First-principles data

amorphous Ti$_{42}$C$_{17}$N$_{41}$ with one titanium atom removed, site average; PBEsol on r²SCAN geometries (remark: not checked against measurements; a learned potential made the glass; sites were chosen for an easy hop of the host's atom); barrier for a neighbouring Ti atom to hop in 1.37 eV